DFT results

With r²SCAN, we obtain for HfAgAu6 [C2/m, No. 12] an interband ε2 (3 eV) of 15 and an interband ε2 (5 eV) of 7.1.

Calculations on Sr2CaZn2 [P4/mbm, No. 127] with r²SCAN yield an interband ε2 (3 eV) of 1.2 and an interband ε2 (5 eV) of 2.6.

Calculations on Pd4CuGaAs [P4/mmm, No. 123] with r²SCAN yield an interband ε2 (0.5 eV) of 45, an interband ε2 (0.75 eV) of 48, an interband ε2 (1 eV) of 35, an interband ε2 (1.25 eV) of 23, an interband ε2 (1.5 eV) of 21 and an interband ε2 (2 eV) of 17.

With r²SCAN, we obtain for Mg8Pt2Sn [C2/m, No. 12] an interband ε2 (0.5 eV) of 75, an interband ε2 (0.75 eV) of 52, an interband ε2 (1 eV) of 39, an interband ε2 (1.25 eV) of 32, an interband ε2 (1.5 eV) of 27 and an interband ε2 (2 eV) of 21.

Calculations on TaPt2Cu [Pmmn] with r²SCAN yield an interband ε2 (3 eV) of 19 and an interband ε2 (5 eV) of 12.

With r²SCAN, we obtain for MgPt2Sn2 [Pmmn, No. 59] an interband ε2 (3 eV) of 10 and an interband ε2 (5 eV) of 7.5.

Calculations on Sr4RhAu [P4/mmm] with r²SCAN yield an interband ε2 (3 eV) of 3.4 and an interband ε2 (5 eV) of 3.9.

Calculations on CuGa [C2/m, No. 12] with r²SCAN yield an interband ε2 (0.5 eV) of 76, an interband ε2 (0.75 eV) of 56, an interband ε2 (1 eV) of 36, an interband ε2 (1.25 eV) of 28, an interband ε2 (1.5 eV) of 30 and an interband ε2 (2 eV) of 29.

Calculations on AgAu4Ge [Amm2, No. 38] with r²SCAN yield an interband ε2 (3 eV) of 8.2 and an interband ε2 (5 eV) of 5.3.

With r²SCAN, we obtain for MgRhPdGe [F-43m, No. 216] an interband ε2 (3 eV) of 9.6 and an interband ε2 (5 eV) of 7.8.

Calculations on ZnGa2Bi2 [P4/mbm, No. 127] with r²SCAN yield an interband ε2 (0.5 eV) of 156, an interband ε2 (0.75 eV) of 94, an interband ε2 (1 eV) of 62, an interband ε2 (1.25 eV) of 41, an interband ε2 (1.5 eV) of 32 and an interband ε2 (2 eV) of 15.

With r²SCAN, we obtain for Ca3MgSn [Cmcm] an interband ε2 (0.5 eV) of 19, an interband ε2 (0.75 eV) of 11, an interband ε2 (1 eV) of 18, an interband ε2 (1.25 eV) of 30, an interband ε2 (1.5 eV) of 23 and an interband ε2 (2 eV) of 16.

With r²SCAN+rVV10, we obtain for SbAs2 [C2/m, No. 12] an interband ε2 (0.5 eV) of 60, an interband ε2 (0.75 eV) of 41, an interband ε2 (1 eV) of 33, an interband ε2 (1.25 eV) of 33, an interband ε2 (1.5 eV) of 32 and an interband ε2 (2 eV) of 28.

With r²SCAN, we obtain for ScNiCu2 [I4/mmm, No. 139] an interband ε2 (0.5 eV) of 11, an interband ε2 (0.75 eV) of 9.4, an interband ε2 (1 eV) of 9.7, an interband ε2 (1.25 eV) of 13, an interband ε2 (1.5 eV) of 22 and an interband ε2 (2 eV) of 24.

With r²SCAN, we obtain for Cu4Au3Al [P4/mmm] an interband ε2 (0.5 eV) of 117, an interband ε2 (0.75 eV) of 60, an interband ε2 (1 eV) of 47, an interband ε2 (1.25 eV) of 32, an interband ε2 (1.5 eV) of 16 and an interband ε2 (2 eV) of 9.9.

Calculations on Pd2AgSb [Fm-3m, No. 225] with r²SCAN yield an interband ε2 (0.5 eV) of 68, an interband ε2 (0.75 eV) of 30, an interband ε2 (1 eV) of 17, an interband ε2 (1.25 eV) of 11, an interband ε2 (1.5 eV) of 7.5 and an interband ε2 (2 eV) of 6.5.

With r²SCAN, we obtain for Ba2Pd4GaAs3 [P-4m2, No. 115] an interband ε2 (0.5 eV) of 73, an interband ε2 (0.75 eV) of 41, an interband ε2 (1 eV) of 22, an interband ε2 (1.25 eV) of 18, an interband ε2 (1.5 eV) of 17 and an interband ε2 (2 eV) of 10.

Calculations on ScCoSi3 [Cmmm, No. 65] with r²SCAN yield an interband ε2 (0.5 eV) of 50, an interband ε2 (0.75 eV) of 25, an interband ε2 (1 eV) of 15, an interband ε2 (1.25 eV) of 13, an interband ε2 (1.5 eV) of 11 and an interband ε2 (2 eV) of 14.

With r²SCAN, we obtain for Ti5Sn3O [P6_3/mcm, No. 193] an interband ε2 (0.5 eV) of 45, an interband ε2 (0.75 eV) of 32, an interband ε2 (1 eV) of 28, an interband ε2 (1.25 eV) of 27, an interband ε2 (1.5 eV) of 23 and an interband ε2 (2 eV) of 20.

With r²SCAN+rVV10, we obtain for Ba2InSb2 [Cmc2_1, No. 36] an interband ε2 (3 eV) of 14 and an interband ε2 (5 eV) of 5.9.

Calculations on ZrNb2Rh5 [Pbam, No. 55] with r²SCAN yield an interband ε2 (3 eV) of 27 and an interband ε2 (5 eV) of 13.

Calculations on YMg5Rh2 [Immm, No. 71] with r²SCAN yield an interband ε2 (0.5 eV) of 67, an interband ε2 (0.75 eV) of 61, an interband ε2 (1 eV) of 47, an interband ε2 (1.25 eV) of 32, an interband ε2 (1.5 eV) of 23 and an interband ε2 (2 eV) of 12.

Calculations on K2TlSeS [P2_1/m, No. 11] with r²SCAN+rVV10 yield an interband ε2 (0.5 eV) of 0.30, an interband ε2 (0.75 eV) of 0.00, an interband ε2 (1 eV) of 0.00, an interband ε2 (1.25 eV) of 0.00, an interband ε2 (1.5 eV) of 0.08 and an interband ε2 (2 eV) of 0.70.

With r²SCAN, we obtain for PtZnAl4 [I4_1/amd, No. 141] an interband ε2 (0.5 eV) of 60, an interband ε2 (0.75 eV) of 24, an interband ε2 (1 eV) of 11, an interband ε2 (1.25 eV) of 6.4, an interband ε2 (1.5 eV) of 4.7 and an interband ε2 (2 eV) of 6.1.